| formula | symmetry | system | theory | remark | result | observed |
|---|---|---|---|---|---|---|
| LuS<sub>2</sub> | P2<sub>1</sub>/c, monoclinic | - | PBEsol | - | lattice constant a 7.688 Å; lattice constant b 3.764 Å; lattice constant c 7.615 Å; density 7.206 g/cm³; mean distance to the nearest neighbour 2.521 Å; β of the conventional cell 90.03 ° | - |
| Au<sub>8</sub>Co | I4/mmm, tetragonal | (100) slab, 17.4-Å-thick slab | r²SCAN+rVV10 | not the ground state; doubtful: the reference from which the result counts may be unsound | surface energy 1.32 J/m² | - |
| GeSi<sub>8</sub>C | R3m, rhombohedral | (11-20) slab, 3.7-Å-thick slab | HSE06 | - | calculated smallest direct gap 1.126 eV | - |
| AlSr<sub>2</sub>GeP | P2<sub>1</sub>/m, monoclinic | (010) slab, 4.2-Å-thick slab | LDA | - | electron affinity 1.66 eV | - |
| Pd4P | I41/a | (001) surface, 11.1 Å film | r²SCAN+SOC | doubtful: it includes the strain energy of another functional's geometry | surface energy 1.56 J/m² | - |
| PbCl2 | Fm-3m | neutral Cl interstitial, 24-atom cell | HSE06 | doubtful: the cell, or its vacuum, may be too small for this result | calculated widest gap near the Fermi level 3.274 eV; calculated gap between filled and empty levels 1.016 eV | undoped PbCl2 (orthorhombic, Pnma): band gap 4.88 eV (298 K) |
| Au<sub>2</sub>Pd<sub>16</sub>Mg<sub>9</sub>Ca<sub>9</sub>Si<sub>18</sub> | P1, triclinic | intermediate pair | HSE06 | doubtful: it includes the strain energy of another functional's geometry | interaction energy of the pair (negative for attraction) 0.055 eV | - |
| Ru<sub>4</sub>Ca<sub>3</sub>Ge<sub>4</sub> | I-43m, cubic | - | N12 | - | density of states within about 0.4 eV of the Fermi level 0.538 states/eV per atom | - |
| Pb<sub>3</sub>S<sub>2</sub>Se | Immm, orthorhombic | (100) slab, 8.4-Å-thick slab | HSE06 | - | ionization energy 4.94 eV | - |
| zincblende cadmium selenide | F-43m, cubic | (110) slab, 10.8-Å-thick slab | PBE0@PBE | - | ionization energy 6.61 eV | CdSe (phase not stated): ionisation energy 6.62 eV (single crystal, (110) face, 1x1 surface) |
| Rh<sub>2</sub>V | Pnma, orthorhombic | (001) slab, 15.3-Å-thick slab | r2SCAN | - | density of states within about 0.2 eV of the Fermi level 0.788 states/eV per atom | - |
| Pd<sub>6</sub>Ge<sub>2</sub>As | P-62m, hexagonal | (10-10) slab, 17.8-Å-thick slab | r2SCAN | - | surface energy 1.37 J/m² | - |
| Al<sub>2</sub>Fe<sub>6</sub>B | P-62m, hexagonal | neutral Vac<sub>Fe</sub> center (13-fold site), 27-atom simulation cell | r2SCAN | - | mean outward shift of the defect site's first shell of neighbours -0.024 Å; largest shift of a host atom 0.116 Å | - |
| In4AsSb3 | C2/m | (010) surface, 8.3 Å film | r2SCAN | - | calculated band gap 0.00 eV | - |
| YRhAu2 | I4/mmm | (100) surface, 8.0 Å film | r²SCAN+SOC | - | work function 3.92 eV | - |
| Ru<sub>5</sub>Nb<sub>2</sub>Ti<sub>3</sub> | P4/mmm, tetragonal | - | LDA | - | density of states within about 0.2 eV of the Fermi level 0.721 states/eV per atom | - |
| cubic antiperovskite ZnFe<sub>3</sub>C | - | Au<sub>Zn</sub> center, 1 of 8 replaced | r2SCAN | - | substitution energy 0.03 eV | - |
| Cu<sub>3</sub>Ba<sub>2</sub>O<sub>4</sub>Br<sub>2</sub> | Fmmm, orthorhombic | - | PBEsol | - | lattice constant a 7.767 Å; lattice constant b 7.772 Å; lattice constant c 14.68 Å | - |
| VAgSrTe<sub>3</sub> | P2<sub>1</sub>/m, monoclinic | (001) slab, 9.4-Å-thick slab | HISS | doubtful | electron affinity 4.49 eV | - |
| orthorhombic SnAg<sub>3</sub> | - | (100) slab, 9.6-Å-thick slab | PBEsol | doubtful | work function 4.55 eV | - |
| Zr2NbCN2 | I4/mmm | neutral Zr vacancy, 30-atom cell, from the pure elements | PBEsol | - | formation energy 3.85 eV | - |
| Ru<sub>3</sub>Cr | Imm2, orthorhombic | - | r²SCAN+rVV10 | - | density of states within about 0.4 eV of the Fermi level 0.929 states/eV per atom | - |
| hexagonal pentatitanium trisilicide | - | Cd<sub>Ti</sub> center (15-fold site), 1 of 20 replaced | BLYP | - | density of states within about 0.4 eV of the Fermi level 0.741 states/eV per atom | - |
| HfZr2NbZn8 | Cm | neutral Hf-on-Zn antisite (site 3 of 4), 36-atom cell, from the pure elements | PBEsol | - | formation energy 0.75 eV | - |
| In<sub>3</sub>AlCd<sub>2</sub>O<sub>8</sub> | R-3m, rhombohedral | - | r2SCAN | - | calculated band gap 1.74 eV | - |
| Rh3Co4 | R-3m | (11-20) surface, 6.5 Å film | GAM | - | work function 4.24 eV | - |
| Hg<sub>2</sub>AgCu<sub>3</sub>Si<sub>2</sub>S<sub>8</sub> | P1, triclinic | - | HSE06 | - | calculated band gap 1.70 eV | - |
| Mn<sub>2</sub>La<sub>2</sub>CGe<sub>2</sub> | C2/m, monoclinic | (010) slab, 8.2-Å-thick slab | HSE06 | - | magnetic moment 1.05 μB per atom | - |
| Nb4Ir5 | I4/mmm | - | PBEsol | - | calculated band gap 0.00 eV | - |
| Na2PtS2 | Cmc21 | (100) surface, 3.6 Å film | HSE06 | - | electron affinity 2.67 eV | - |
| Cu<sub>4</sub>Mn<sub>3</sub>Ge<sub>2</sub> | P-62m, hexagonal | (10-10) slab, 17.9-Å-thick slab | r²SCAN+rVV10 | doubtful: it includes the strain energy of another functional's geometry | surface energy 1.52 J/m² | - |
| Al<sub>4</sub>GaP<sub>4</sub>As | Cm, monoclinic | (010) slab, 3.9-Å-thick slab | HSE06 | - | surface energy 0.72 J/m² | - |